## CH3CCH2 on the (111) surface of copper
RPBE//rev-vdW-DF2 results
remark: the same calculation in rev-vdW-DF2 missed its lab check
formation energy (reference species: CH4(g), H2(g)): 4.48 eV

## gaseous SiClBr2I, name: dibromochloroiodosilane
CCSD(T)//ωB97X-D3(BJ) results
remark: not checked against measurements
vertical electron affinity: 0.10 eV
electron affinity (adiabatic): 1.33 eV
negative-ion vertical detachment energy: 2.68 eV

## Pt atom at an interstitial site inside a suspended 2H-WSe2 monolayer
r²SCAN+rVV10 results
ground-state charge for electron chemical potential at midgap: 0.00 e

## In-Ga-Zn oxide (amorphous, 1:3:2 metal atomic ratio), Ga atom (bonded to 5 O and 1 H; to 4 O without the defect; 1.55 Å from the defect) at an O vacancy holding one H (charge -1; as H on metal; the missing O was bonded to 1 In, 1 Ga and 2 Zn; nearest metals Ga at 1.5 Å, Zn at 1.9 Å, Zn at 2.6 Å, In at 2.7 Å and Ga at 3.6 Å)
r2SCAN results
remark: such values missed their lab check; a learned potential made the glass; it may ionize in a larger cell; metals trap two of the electrons, and in HSE06 such forms are almost never as stable as charge +1
C_Q(⁷¹Ga): 7.2 MHz
η_Q: 0.53

## amorphous SiO2 surface with 4.1 OH groups per nm², band of the O-H stretch of hydrogen-bonded OH bonded to Si (one mode per cell) at the reacting site after the step O-H* + O-MoCl4* → (O)2MoCl3* + HCl (earlier: MoCl5 binds at O-H and loses Cl as HCl), cell area 1.5 nm²
r²SCAN+rVV10 results
remark: one small patch, and a learned potential made the glass; the product may have lower forms
avg. bond length (stretching bonds): 0.975 Å
Cartesian force constant of the bonded pair projected onto the bond axis: 42.8 eV/Å²
H-bond contact distance between H and O: 1.76 Å

## F–Y pair (neutral atoms, isolated), lowest electronic state found, unrestricted calculation
scalar-relativistic MP2 results
remark: unlike r2SCAN's
N↑ − N↓ at 0.7 Å separation: 2
N↑ − N↓ at 1 Å separation: 0.00

## HfSi(210) surface reaction SiBrI* → SiBr* + I* (Si-terminated slab, cell edges b < c < a)
harmonic transition-state theory on optB88-vdW//rev-vdW-DF2 results
remark: the same calculation in rev-vdW-DF2 missed its lab check on barriers
log10 of the rate constant of the forward reaction in s⁻¹ at 200 °C: 11.5
log10 of the rate constant of the forward reaction in s⁻¹ at 300 °C: 11.7
log10 of the rate constant of the forward reaction in s⁻¹ at 400 °C: 11.9
log10 of the reverse rate coefficient in s⁻¹ per surface site at 300 °C, for unit coverages of the reacting species: 10.4

## Σ5 (210)[001] symmetric tilt grain boundary in rock-salt MgO
HSE06 results
remark: not checked against measurements
work of separation (W_sep): 1.98 J m⁻²

## bixbyite In2O3 (space group Ia-3), interstitial H
DD-RSH-CAM + a hydrogenic model with r²SCAN's band mass results
remark: a lower state may be missing; the host's gap may be too wide; this method missed its lab check
E(1+/0) - E_VBM: 3.65 eV
E_CBM - E(1+/0): 0.03 eV

## a vacancy of O at the 180° domain wall on (010) in polar orthorhombic (Pca21) Hf0.5Zr0.5O2, with the tetragonal pattern reversed and the polar layers in register, which is locally Pbca, cations ordered in planes that alternate along c, at +1% biaxial strain across the polar axis, charge +2, defect at (0.25, 0.25, 0.25) of the non-polar parent's cell, 4-fold O site, one defect per 53 Å² of wall, wall moving with oxygen crossing the cation plane
LDA on r²SCAN+rVV10 geometries results
remark: not checked against measurements
domain-wall propagation barrier in the absence of the defect, at equal wall area: 0.783 eV

## [WO4]²⁻ + H2O2 ⇌ [WO3(O2)]²⁻ + H2O in water, ligand, in any protonation state: peroxide
r²SCAN-D4/SMD//B3LYP-D4 with 12 explicit outer waters results
remark: not checked against measurements, and ωB97M-V/SMD's mean absolute error on binding constants is 1.8 log units
log10 equilibrium constant (25 °C): 1.8

## an isolated pair of neutral Ca and Kr atoms, lowest electronic state found, relative to the separate atoms
scalar-relativistic CCSD(T) results
remark: not checked against measurements; less sure, as one determinant describes the pair poorly
interaction energy ΔE_int at 1.1 Å: 97.58 eV

## NH3 adsorbed on a free monolayer of h-BN, coverage 0.74 per nm², intact
r²SCAN+rVV10 results
remark: not checked against measurements
E_slab+ads − E_slab − E_ads,free: -0.15 eV

## surface reaction NH3_ads → NH2_ads + H_ads on single-crystal Mo(111)
optB88-vdW//rev-vdW-DF2 results
remark: not checked against measurements
energy of reaction with all species adsorbed separately: -0.70 eV

## gaseous SiF2(SMe), name: difluoro(methanethiolato)silicon
r²SCAN-D4//ωB97X-D3(BJ) results
remark: not checked against measurements
vertical ionization energy: 8.80 eV
adiabatic ionization potential: 7.63 eV
vertical electron affinity: 1.17 eV
electron affinity (adiabatic): 1.99 eV
negative-ion vertical detachment energy: 2.69 eV

## the reaction MoO2* → MoO* + O* on Si-terminated tetragonal MoSi2(112) precovered with 12.1 O per nm², 1.24 nm² cell
rev-vdW-DF2 results
remark: the layer has a lower arrangement that the search missed; the surface itself rearranges; the layer rearranges into a higher form than its reference, and a lower one may exist; may include a further rebuilding of the surface
TS Mo···O distance (bond cleavage): 2.94 Å
absolute value of the transition-state imaginary frequency, frozen slab: 87 cm^-1
q_Bader(ads) at the TS: -1.96 e
change in forward activation energy on including zero-point energy: -0.02 eV

## clean TiSi2(001) with the C54 structure, reaction AcOH → C2H3O2* + H* (by C-H scission; AcOH = acetic acid), 1.57 nm² supercell
rev-vdW-DF2//r²SCAN+rVV10 results
remark: not checked against measurements; other bonds change too; the slab has a lower form
ΔE_r for forming the adsorbed products from the non-interacting reactants: -0.87 eV

## gaseous CoO(OH)2⁻, quintet, anion of: dihydroxooxocobalt
ωB97X-D3(BJ) results
zero-point vibrational energy: 0.764 eV
harmonic frequency of the softest vibrational mode: 150 cm^-1
highest harmonic frequency: 3903 cm^-1

## m-zirconia, point defect F_i, net spin moment: 1 μB for charge 0, 0 μB for charge -1, metastable defect configuration for charge -1
HSE06 results
remark: such values missed their lab check
Franck–Condon relaxation energy in charge state 0 after a vertical transition from charge state -1: 1.53 eV
Huang-Rhys parameter for charge state 0, from the relaxed geometry of charge state -1: 44
1D effective phonon energy ħΩ, charge 0, 0/-1 CCD: 31 meV
Franck–Condon relaxation energy in charge state -1 after a vertical transition from charge state 0: 1.86 eV
Huang-Rhys parameter for charge state -1, from the relaxed geometry of charge state 0: 49
1D effective phonon energy ħΩ, charge -1, 0/-1 CCD: 35 meV

## amorphous In-Ga-O with In:Ga = 2:1, Ga atom (bonded to 5 O; 2.93 Å from the defect) at interstitial H (charge +1; as a hydroxyl; nearest metals In at 2.4 Å, In at 2.6 Å, In at 2.7 Å, In at 2.7 Å and Ga at 2.9 Å)
r2SCAN results
remark: such values missed their lab check; a learned potential made the glass
C_Q(⁷¹Ga): 12.1 MHz
η_Q: 0.56

## gaseous Mo(OH)3⁺, triplet, cation of: trihydroxomolybdenum
B2GP-PLYP-D3(BJ)//ωB97X-D3(BJ) results
remark: a ground state's spin is unsure
singlet–triplet electronic energy gap (E_S − E_T): 0.12 eV

## Ge(111) with one H on every top Ge atom after H→I exchange of 7.2 per nm², 1.25 nm² surface cell
rev-vdW-DF2//r²SCAN+rVV10 results
remark: r2SCAN+rVV10 missed its lab check on level shifts
change in vacuum level on surface modification, aligned to the potential in the slab interior: 0.66 eV

## (001) face of silicon (2×1 structure, rest of the surface covered with H), cell's unreacted Si-H bonds (14, held in place) around the step Cl* + H* → HCl(g) (with one atom from each of two neighbouring top atoms that aren't dimerised (SiH-Cl and GeH-H); each site atom also has an outer H), cell area 2.4 nm²
PBEsol Born charges results
remark: not checked against measurements; the product may have lower forms; rough, from few k-points
ΣI_IR of their stretches (after the step, E ∥ surface normal): 187 km/mol

## β-silicon nitride, point defect Au_i, total spin moment of 0 μB in the +1 charge state and 1 μB in the 0 charge state
HSE06 results
configuration coordinate displacement ΔQ for the +1/0 transition: 1.40 amu^½ Å
maximum ionic displacement between the +1 and 0 charge states: 0.18 Å